Calculated properties

Formula & Symmetry & System & Functional & Remark & Result \\
\hline
MnNi$_5$ & Cmmm, #65 & +3.38% shear, axes [100] and [010] & HISS & doubtful & energy relative to the unstrained structure -28.63 meV per atom; shear stress σ$_s$ 0.186 GPa \\
Mg2CdZnTe4 & P-4m2 & +3% biaxial strain in the (110) plane, other dimensions held & r²SCAN & - & energy relative to the unstrained structure 15.28 meV per atom; mean in-plane stress σ$_∥$ (positive = tensile) 2.333 GPa \\
ordered Sn$_{0.25}$Ge$_{0.75}$ & P3m1, #156 & -3% [11$\bar{2}$0] uniaxial strain & MACE-MPA-0 (machine-learned potential) & - & energy relative to the unstrained structure 6.049 meV per atom; axial stress under uniaxial loading (tensile positive) -2.463 GPa \\
MgZr$_2$Rh & P4mm, #99 & +1% [110] uniaxial strain & PET-OMAD-S (machine-learned potential) & - & energy relative to the unstrained structure 0.915 meV per atom; axial stress under uniaxial loading (tensile positive) 1.357 GPa \\
InBSb$_2$ & P$\bar{4}$m2, #115 & -2% [100] uniaxial strain & PET-OMat-S (machine-learned potential) & - & energy relative to the unstrained structure 1.378 meV per atom; axial stress under uniaxial loading (tensile positive) -0.885 GPa \\
In$_2$CdF$_4$ & I4/mmm, #139 & (001)-plane biaxial strain: +1.2% & r2SCAN+rVV10 & - & energy relative to the unstrained structure 1.641 meV per atom; mean in-plane stress σ$_∥$ (positive = tensile) 1.339 GPa \\
Na$_2$PbI$_4$ & Cmmm, #65 & +2.4% equibiaxial strain in (001), other strain components zero & r²SCAN & - & energy relative to the unstrained structure 3.474 meV per atom; mean in-plane stress σ$_∥$ (positive = tensile) 0.553 GPa \\
MgZn3O4 & P3m1 & +1.5% uniaxial strain along [0001] & GGA-PBEsol & - & energy relative to the unstrained structure 0.880 meV per atom; axial stress under uniaxial loading (tensile positive) 2.035 GPa \\
Mg$_2$SiO$_4$ (dimagnesium silicate) & P$\bar{3}$m1, #164 & +1.5% equibiaxial strain in (0001), other strain components zero & r²SCAN & - & energy relative to the unstrained structure 3.357 meV per atom; mean in-plane stress σ$_∥$ (positive = tensile) 3.823 GPa \\
MgHg$_6$Se$_5$Te$_2$ & R3m, #160 & (0001)-plane biaxial strain: -2.4% & PET-OMAD-S+D3(BJ) (machine-learned potential) & - & energy relative to the unstrained structure 7.671 meV per atom; mean in-plane stress σ$_∥$ (positive = tensile) -1.768 GPa \\
Sr$_2$WO$_5$ & C2/c, #15 & (001)-plane biaxial strain: +2.4% & GAM & doubtful & energy relative to the unstrained structure 7.524 meV per atom; mean in-plane stress σ$_∥$ (positive = tensile) 3.584 GPa \\
Al$_2$BP$_3$ & P3m1, #156 & +3% axial strain along [0001] at fixed cross-section & rSCAN & - & energy relative to the unstrained structure 11.60 meV per atom; axial stress under uniaxial loading (tensile positive) 6.962 GPa \\